1. O-covered Rh(111) prepared by dosing 1000 L of O$_{2}$ at 250 K: BEEF-vdW (VASP) differential adsorption energy of atomic oxygen at the coverage reached -1.22 eV, mean adsorption energy of oxygen -1.52 eV
2. O-covered Ru(0001) prepared by dosing 3 L of O$_{2}$ at 300 K: the mean of r2SCAN and BEEF-vdW differential adsorption energy of atomic oxygen at the coverage reached -2.26 eV, mean adsorption energy of oxygen -2.71 eV
3. O-covered Pd(111) prepared by dosing 1 L of O$_{2}$ at 450 K: r2SCAN (VASP) differential adsorption energy of atomic oxygen at the coverage reached -1.59 eV, mean adsorption energy of oxygen -1.61 eV
4. O-covered Ir(111) prepared by dosing 50 L of O$_{2}$ at 280 K: BEEF-vdW (VASP) differential adsorption energy of atomic oxygen at the coverage reached -0.62 eV, mean adsorption energy of oxygen -1.27 eV
5. oxygen on a monolayer of Pt on Ir(111), after 3 L of O2 at 250 K: the mean of r2SCAN and BEEF-vdW differential adsorption energy of atomic oxygen at the coverage reached -0.64 eV, mean adsorption energy of oxygen -0.57 eV
6. O* on Rh_ML/Ir(111) after O$_{2}$ exposure (300 L, T = 600 K): the mean of r2SCAN and BEEF-vdW differential adsorption energy of atomic oxygen at the coverage reached -1.04 eV, mean adsorption energy of oxygen -1.65 eV
7. O* on Pd_ML/Pt(111) after O$_{2}$ exposure (1 L, T = 700 K): BEEF-vdW (VASP) differential adsorption energy of atomic oxygen at the coverage reached -1.06 eV, mean adsorption energy of oxygen -1.06 eV
8. O-covered Co(0001) prepared by dosing 30 L of O$_{2}$ at 200 K: BEEF-vdW (VASP) differential adsorption energy of atomic oxygen at the coverage reached -2.04 eV, mean adsorption energy of oxygen -2.27 eV